Compound; Case; Theory; Remark; Quadrupole coupling C_Q of ⁷¹Ga [MHz]; Field-gradient asymmetry η
InGaZnO4 in a low-density amorphous state at 5.24 g/cm³; "Ga atom (bonded to 4 O; 3.96 Å from the defect) at an O vacancy holding two H (charge 0; as two H on metals; the missing O was bonded to 2 Ga and 2 Zn; nearest metals Ga at 1.8 Å, Zn at 2.1 Å, Ga at 2.7 Å, Zn at 2.7 Å and Zn at 3.6 Å)"; DFT (r2SCAN); "such values missed their lab check; a learned potential made the glass; includes a lasting rearrangement of the glass"; 19.5; 0.69